1. Ra<sub>4</sub>SrUO<sub>8</sub> (C2/m): r2SCAN meta-GGA density 8.00 g cm⁻³, energy above the lowest-energy combination of other phases 16 meV/atom, crystal binding energy relative to isolated atoms 5.61 eV per atom
2. VPt<sub>6</sub>Be (Fm-3m): r2SCAN meta-GGA density 17.88 g cm⁻³, energy above the lowest-energy combination of other phases 86 meV/atom, crystal binding energy relative to isolated atoms 5.73 eV per atom, density of states at the Fermi energy 0.80 per eV per atom
3. LiCuMnS<sub>2</sub> (I2<sub>1</sub>2<sub>1</sub>2<sub>1</sub>): r2SCAN meta-GGA density 3.58 g cm⁻³, energy above the lowest-energy combination of other phases 29 meV/atom, crystal binding energy relative to isolated atoms 3.86 eV per atom
4. UAl3 (Pm-3m): DFT (PBE) density 6.79 g cm⁻³, energy above the lowest-energy combination of other phases 2 meV/atom, crystal binding energy relative to isolated atoms 4.29 eV per atom, density of states at the Fermi energy 1.47 per eV per atom; vs expt.: density 6.8 g/cm³ (AuCu3 type, X-ray density)